DFT results

Within optB88-vdW//r²SCAN+rVV10, the reaction Ru(C5H5)* + H2 → RuH(C5H5)* + H* (with that H on an atom that held the fragment) on amorphous SiO2 with 4.1 OH per nm², carrying the product of O-H* + RuCp2 → O-Ru(C5H5)* + CpH (cell footprint 1.45 nm²) (remark: not checked against measurements; one patch of a glass that a learned potential made; the precursor's own reaction is doubtful; the slab has a lower form) is found to have a surface reaction barrier starting from the adsorbed state of 0.91 eV, a transition-state level, with the zero of energy at the separated reactants of 0.59 eV and a ΔE, separated reactants → adsorbed products of 0.51 eV.

The etch step (*Si)3Si(CH3) + HF(g) + HF(g) → (*Si)2SiF(CH3) + *SiH + HF(g) (HF breaking the Si-Si back bond, with a second HF as the proton's relay) on CH$_3$/Si(111) at 1 ML coverage (one CH$_3$ on every topmost Si) (computational cell spanning 1.15 nm² in the surface plane) was studied in RPBE//r²SCAN+rVV10 (remark: r2SCAN+rVV10 missed its lab check on barriers), where its E$_{act}$ (adsorbed reactants → TS) equals 2.77 eV, its transition-state energy minus the sum of the isolated reactant energies equals 2.62 eV, its reverse activation energy relative to the adsorbed products equals 1.88 eV and its ΔE$_{overall}$ (maximum of later-state minus earlier-state energy, incl. desorption) equals 2.77 eV.